{"formula": "Zn0.48Ge0.3Ga0.22O1.41 glass", "xc": "r2SCAN+rVV10", "remark": "a learned potential made the glass", "ρ [g/cm^3]": 5.025, "modulus of elasticity in tension [GPa]": 85.5, "cation coordination number (mean)": 4.39, "mean bond length ⟨d⟩ [angstrom]": 1.906, "formation energy [eV/atom]": -1.73}
{"formula": "non-crystalline Ni0.43Au0.4P0.17", "xc": "r²SCAN", "remark": "a learned potential made the glass", "ρ [g/cm^3]": 12.79, "CN_avg": 11.1, "mean bond length ⟨d⟩ [angstrom]": 2.641, "formation energy [eV/atom]": -0.139}
{"formula": "La0.41Hf0.38Ta0.21O1.9 glass", "xc": "r2SCAN+rVV10", "remark": "a learned potential made the glass", "ρ [g/cm^3]": 7.853, "modulus of elasticity in tension [GPa]": 109, "cation coordination number (mean)": 6.64, "mean bond length ⟨d⟩ [angstrom]": 2.263, "formation energy [eV/atom]": -3.64}
{"formula": "Si0.5La0.33Ti0.17O1.84 glass", "xc": "r2SCAN+rVV10", "remark": "a learned potential made the glass", "ρ [g/cm^3]": 4.132, "modulus of elasticity in tension [GPa]": 77.6, "cation coordination number (mean)": 5.30, "mean bond length ⟨d⟩ [angstrom]": 2.089, "formation energy [eV/atom]": -3.32}
{"formula": "amorphous Si69La21Al10 oxynitride with 50% N", "xc": "r2SCAN+rVV10", "remark": "a learned potential made the glass", "ρ [g/cm^3]": 3.826, "modulus of elasticity in tension [GPa]": 135, "cation coordination number (mean)": 4.69, "mean bond length ⟨d⟩ [angstrom]": 1.998, "formation energy [eV/atom]": -2.20}
{"formula": "silicon boron oxynitride glass (B/(Si+B) = 0.17, N/(N+O) = 0.81)", "xc": "r2SCAN+rVV10", "remark": "a learned potential made the glass", "ρ [g/cm^3]": 2.905, "modulus of elasticity in tension [GPa]": 223, "cation coordination number (mean)": 3.87, "mean bond length ⟨d⟩ [angstrom]": 1.689, "formation energy [eV/atom]": -1.34}
{"formula": "Ga0.11Ge0.18S0.71 glass", "xc": "a learned potential", "ρ [g/cm^3]": 2.546, "total atom concentration [atoms/nm³]": 35.24, "⟨CN⟩": 2.623}
{"formula": "Si0.66Al0.24Ca0.1O1.78 glass", "xc": "r2SCAN+rVV10", "remark": "a learned potential made the glass", "ρ [g/cm^3]": 2.512, "modulus of elasticity in tension [GPa]": 76.6, "cation coordination number (mean)": 4.29, "mean bond length ⟨d⟩ [angstrom]": 1.782, "formation energy [eV/atom]": -3.06}
{"formula": "Si0.15As0.21Te0.64 glass", "xc": "r2SCAN+rVV10", "remark": "a learned potential made the glass", "ρ [g/cm^3]": 4.919, "modulus of elasticity in tension [GPa]": 17.4, "CN_avg": 2.55, "mean bond length ⟨d⟩ [angstrom]": 2.603, "formation energy [eV/atom]": 0.0674}
{"formula": "Bi0.5Ta0.41Hf0.09O1.95 glass", "xc": "r2SCAN+rVV10", "remark": "a learned potential made the glass", "ρ [g/cm^3]": 8.408, "modulus of elasticity in tension [GPa]": 69.8, "cation coordination number (mean)": 5.67, "mean bond length ⟨d⟩ [angstrom]": 2.151, "formation energy [eV/atom]": -2.40}
{"formula": "Hf0.53Pb0.24Bi0.23O1.65 glass", "xc": "r2SCAN+rVV10", "remark": "a learned potential made the glass", "ρ [g/cm^3]": 8.729, "modulus of elasticity in tension [GPa]": 73.7, "cation coordination number (mean)": 5.53, "mean bond length ⟨d⟩ [angstrom]": 2.204, "formation energy [eV/atom]": -2.72}
{"formula": "Ga0.13Ge0.19Te0.272S0.408 glass", "xc": "a learned potential", "ρ [g/cm^3]": 4.023, "total atom concentration [atoms/nm³]": 34.29, "⟨CN⟩": 2.766}
{"formula": "silicon aluminum oxynitride glass (Al/(Si+Al) = 0.11, N/(N+O) = 0.65)", "xc": "r2SCAN+rVV10", "remark": "a learned potential made the glass", "ρ [g/cm^3]": 2.934, "modulus of elasticity in tension [GPa]": 201, "cation coordination number (mean)": 4.02, "mean bond length ⟨d⟩ [angstrom]": 1.726, "formation energy [eV/atom]": -1.68}
{"formula": "amorphous Ge25S50Te25", "xc": "r2SCAN+rVV10", "remark": "a learned potential made the glass", "ρ [g/cm^3]": 3.631, "modulus of elasticity in tension [GPa]": 16.7, "CN_avg": 2.52, "mean bond length ⟨d⟩ [angstrom]": 2.349, "formation energy [eV/atom]": -0.175}
{"formula": "amorphous As13Se41S31Te15", "xc": "r2SCAN+rVV10", "remark": "a learned potential made the glass", "ρ [g/cm^3]": 3.990, "modulus of elasticity in tension [GPa]": 14.4, "CN_avg": 2.16, "mean bond length ⟨d⟩ [angstrom]": 2.375, "formation energy [eV/atom]": 0.0698}
{"formula": "amorphous Cu75La25", "xc": "r²SCAN", "remark": "a learned potential made the glass", "ρ [g/cm^3]": 7.609, "CN_avg": 11.4, "mean bond length ⟨d⟩ [angstrom]": 2.879, "formation energy [eV/atom]": -0.0909}
{"formula": "Ge0.5Si0.11Sb0.09S0.3 glass", "xc": "r2SCAN+rVV10", "remark": "a learned potential made the glass", "ρ [g/cm^3]": 4.048, "modulus of elasticity in tension [GPa]": 46.0, "CN_avg": 3.32, "mean bond length ⟨d⟩ [angstrom]": 2.422, "formation energy [eV/atom]": -0.0944}
{"formula": "non-crystalline Co0.5Fe0.36B0.14", "xc": "r²SCAN", "remark": "a learned potential made the glass", "ρ [g/cm^3]": 8.064, "CN_avg": 12.4, "mean bond length ⟨d⟩ [angstrom]": 2.471, "formation energy [eV/atom]": 0.0289}
{"formula": "Zr0.75La0.25O1.88 glass", "xc": "r2SCAN+rVV10", "remark": "a learned potential made the glass", "ρ [g/cm^3]": 5.635, "modulus of elasticity in tension [GPa]": 114, "cation coordination number (mean)": 6.53, "mean bond length ⟨d⟩ [angstrom]": 2.230, "formation energy [eV/atom]": -3.69}
{"formula": "Ga0.19Te0.5S0.31 glass", "xc": "r2SCAN+rVV10", "remark": "a learned potential made the glass", "ρ [g/cm^3]": 4.770, "modulus of elasticity in tension [GPa]": 24.5, "CN_avg": 2.66, "mean bond length ⟨d⟩ [angstrom]": 2.523, "formation energy [eV/atom]": -0.249}
{"formula": "amorphous Ni50B38W12", "xc": "r²SCAN", "remark": "a learned potential made the glass", "ρ [g/cm^3]": 9.792, "CN_avg": 11.3, "mean bond length ⟨d⟩ [angstrom]": 2.348, "formation energy [eV/atom]": -0.112}
{"formula": "Ge0.215As0.24S0.545 glass", "xc": "a learned potential", "ρ [g/cm^3]": 3.020, "total atom concentration [atoms/nm³]": 35.61, "⟨CN⟩": 2.67}
{"formula": "Zn0.6Ge0.26Al0.14O1.33 glass", "xc": "r2SCAN+rVV10", "remark": "a learned potential made the glass", "ρ [g/cm^3]": 4.904, "modulus of elasticity in tension [GPa]": 91.6, "cation coordination number (mean)": 4.38, "mean bond length ⟨d⟩ [angstrom]": 1.910, "formation energy [eV/atom]": -1.89}
{"formula": "silicon boron oxynitride glass (B/(Si+B) = 0.1, N/(N+O) = 0.27)", "xc": "r2SCAN+rVV10", "remark": "a learned potential made the glass", "ρ [g/cm^3]": 2.406, "modulus of elasticity in tension [GPa]": 94.2, "cation coordination number (mean)": 3.86, "mean bond length ⟨d⟩ [angstrom]": 1.642, "formation energy [eV/atom]": -2.32}